Relaxed structures from a DFT study of these cases:
- bulk polar (Pca21) ZrO2; stress-free
- bulk hcp Ru; stress-free
- a shorted capacitor of polar (Pca21) ZrO2 (111) between Ru(0001) electrodes; 6 cation planes thick, hcp Ru strained to fit the film, abrupt single-domain model

They can include metastable forms, forms that only their symmetry keeps from distorting, and reference structures, such as a clean host or a free molecule. Many lattices were held, and may come from another functional. Learned potentials proposed many of the starting structures, and made any amorphous part.

A periodic stack of film and electrode (2 N, 48 O, 42 Ru and 24 Zr atoms), relaxed in r2SCAN+rVV10 with its third lattice vector free:
116
Lattice="-3.5037 6.2559 0 -7.3049 0 0 -2.1923 -0.0664 30.9847" pbc="T T T"
Zr -8.98 3.234 0.146
O -3.539 1.998 0.472
O -9.06 5.42 0.939
O -6.935 2.931 0.955
O -0.647 0.421 1.715
O -4.592 3.8 1.901
O -3.337 -0.001 2.076
O -9.151 3.218 2.262
O -5.5 1.177 2.79
Zr -3.562 2.06 2.777
Zr -7.31 2.109 2.909
Zr -8.703 5.301 3.008
Zr -5.179 5.365 3.099
O -6.971 4.124 3.503
O -1.749 1.221 3.833
O -3.214 5.118 3.89
O -4.123 2.572 4.646
O -8.09 5.885 4.955
O -6.861 2.129 5.084
O -5.356 5.351 5.237
O -9.011 3.315 5.699
Zr -7.042 4.164 5.772
Zr -1.404 1.174 5.949
Zr -3.512 4.242 5.873
Zr -5.179 1.247 6.055
O -6.974 -0.004 6.463
O -5.234 3.348 6.796
O -3.213 1.018 6.856
O -7.63 4.688 7.636
O -8.085 1.776 7.897
O -3.054 4.249 8.036
O -5.357 1.224 8.193
O -5.211 5.447 8.634
Zr -7.05 0.04 8.728
Zr -3.523 0.105 8.836
Zr -4.9 3.308 8.906
Zr -8.684 3.376 9.023
O -3.17 2.12 9.432
O -6.706 3.174 9.832
O -8.757 5.477 9.779
O -7.667 0.609 10.565
O -4.239 3.945 10.819
O -3.06 0.089 10.977
O -8.852 3.359 11.163
O -5.208 1.333 11.536
Zr -3.254 2.148 11.654
Zr -6.994 2.246 11.776
Zr -8.397 5.4 11.895
Zr -4.877 5.499 11.972
O -6.599 4.25 12.427
O -8.766 1.362 12.713
O -10.233 5.468 12.798
O -3.935 2.862 13.416
O -4.1 -0.017 13.665
O -6.521 2.207 13.972
O -8.643 3.769 14.109
O -5.036 5.516 14.175
Zr -8.281 1.322 14.72
Zr -10.506 4.331 14.682
Zr -6.781 4.387 14.661
Zr -4.784 1.374 14.931
O -6.673 0.098 15.477
O -2.763 1.867 15.513
O -4.917 3.454 15.715
N -7.418 5.678 16.358
N -7.856 2.82 16.503
Ru -9.218 1.743 17.538
Ru -8.506 4.419 17.56
Ru -10.569 6.152 17.584
Ru -4.462 0.833 17.719
Ru -6.368 2.569 17.693
Ru -3.998 3.516 17.665
Ru -5.908 5.345 17.677
Ru -10.086 4.685 19.646
Ru -8.621 0.26 19.661
Ru -6.031 1.075 19.709
Ru -3.378 2.025 19.702
Ru -8.071 2.899 19.699
Ru -5.417 3.819 19.731
Ru -7.466 5.572 19.77
Ru -4.452 0.835 21.796
Ru -9.125 1.723 21.806
Ru -6.495 2.615 21.798
Ru -3.862 3.528 21.796
Ru -8.557 4.4 21.797
Ru -5.893 5.313 21.814
Ru -10.601 6.18 21.83
Ru -8.655 0.216 23.928
Ru -5.992 1.115 23.91
Ru -3.399 2.011 23.924
Ru -8.06 2.906 23.919
Ru -5.418 3.804 23.932
Ru -10.108 4.671 23.933
Ru -7.458 5.591 23.954
Ru -9.137 1.724 26.002
Ru -6.497 2.614 26.002
Ru -8.513 4.39 26.028
Ru -10.564 6.19 26.009
Ru -4.459 0.815 26.062
Ru -3.893 3.483 26.06
Ru -5.915 5.297 26.088
Ru -8.534 0.314 28.038
Ru -6.003 1.096 28.026
Ru -8.029 2.897 27.998
Ru -10.077 4.654 28
Ru -3.37 1.939 28.065
Ru -5.472 3.788 28.115
Ru -7.549 5.543 28.167
O -10.051 4.426 29.964
O -7.829 0.989 30.123
O -3.255 1.56 30.097
O -5.499 4.136 30.213
O -7.689 5.295 30.508
Zr -7.398 3.126 30.887
Zr -5.725 6.148 30.855
Zr -9.56 6.164 30.948

A periodic stack of film and electrode (2 N, 48 O, 42 Ru and 24 Zr atoms), relaxed in r2SCAN+rVV10 with its third lattice vector free:
116
Lattice="-3.5037 6.2559 0 -7.3049 0 0 -1.7163 1.7883 31.1306" pbc="T T T"
Zr -9.035 3.274 0.027
O -3.482 2.049 0.512
O -9.048 5.4 0.826
O -7.1 3.069 0.87
O -0.655 0.464 1.674
O -4.7 3.774 1.99
O -6.931 6.337 2.112
O -1.925 3.288 2.21
O -5.579 1.236 2.726
Zr -3.591 2.107 2.77
Zr -7.371 2.193 2.842
Zr -8.779 5.357 2.932
Zr -5.247 5.433 3.039
O -7.06 4.191 3.469
O -1.767 1.295 3.794
O -3.278 5.16 3.86
O -4.159 2.59 4.657
O -8.187 5.928 4.927
O -6.916 2.2 5.051
O -5.427 5.414 5.175
O -9.075 3.364 5.703
Zr -7.111 4.23 5.719
Zr -3.575 4.304 5.819
Zr -1.465 1.236 5.902
Zr -5.24 1.304 6.009
O -10.56 6.316 6.435
O -3.269 1.042 6.83
O -5.292 3.425 6.762
O -7.676 4.73 7.614
O -8.166 1.815 7.888
O -3.115 4.319 8.01
O -5.423 1.284 8.15
O -5.271 5.503 8.63
Zr -10.613 6.353 8.686
Zr -7.079 6.423 8.787
Zr -4.97 3.37 8.859
Zr -8.741 3.439 8.971
O -3.246 2.184 9.4
O -8.805 5.548 9.74
O -6.767 3.188 9.804
O -7.701 0.62 10.571
O -4.329 3.992 10.797
O -6.617 6.414 10.971
O -8.911 3.426 11.128
O -5.27 1.362 11.601
Zr -3.307 2.226 11.612
Zr -7.089 2.284 11.738
Zr -8.448 5.482 11.84
Zr -4.922 5.548 11.966
O -6.697 4.3 12.4
O -1.543 1.422 12.7
O -10.258 5.417 12.794
O -3.99 2.907 13.377
O -7.744 6.123 13.782
O -6.679 2.262 13.906
O -5.092 5.6 14.176
O -8.725 3.605 14.454
Zr -6.813 4.351 14.617
Zr -3.298 4.366 14.716
Zr -4.962 1.431 14.817
Zr -1.122 1.373 14.776
O -10.139 6.446 15.403
O -3.019 1.747 15.483
O -5.092 3.478 15.532
Ru -3.187 1.475 17.514
Ru -5.321 3.324 17.547
Ru -7.398 5.031 17.526
Ru -9.513 6.75 17.452
Ru -7.952 2.421 17.553
Ru -9.934 4.167 17.608
Ru -4.732 5.941 17.581
Ru -4.846 1.75 19.531
Ru -2.192 2.643 19.597
Ru -6.895 3.568 19.599
Ru -4.233 4.439 19.597
Ru -8.914 5.346 19.606
Ru -6.298 6.217 19.573
Ru -10.964 7.138 19.571
Ru -3.289 1.465 21.668
Ru -7.94 2.364 21.69
Ru -5.324 3.245 21.663
Ru -9.989 4.151 21.691
Ru -7.366 5.044 21.685
Ru -4.728 5.941 21.682
Ru -9.412 6.837 21.68
Ru -4.834 1.756 23.79
Ru -2.198 2.636 23.784
Ru -6.888 3.54 23.814
Ru -4.257 4.417 23.787
Ru -8.926 5.318 23.822
Ru -6.303 6.215 23.796
Ru -10.984 7.122 23.804
Ru -5.352 3.253 25.904
Ru -9.991 4.139 25.897
Ru -7.354 5.022 25.938
Ru -4.74 5.924 25.908
Ru -9.442 6.816 25.878
Ru -6.739 7.708 25.911
Ru -7.962 2.365 25.968
Ru -4.785 1.663 27.869
Ru -4.196 4.426 27.936
Ru -10.994 7.052 27.944
Ru -2.245 2.63 28.008
Ru -9.068 5.416 27.961
Ru -6.178 6.346 28
Ru -6.956 3.486 28.147
N -5.217 3.111 28.997
N -7.428 5.224 28.963
O -9.878 6.433 29.715
O -2.751 3.411 30.025
O -7.394 3.006 30.432
O -5.179 6.05 30.364
Zr -1.806 1.799 30.929
O -7.363 7.167 30.955
Zr -5.616 1.862 31.057
Zr -6.951 5.027 31.12
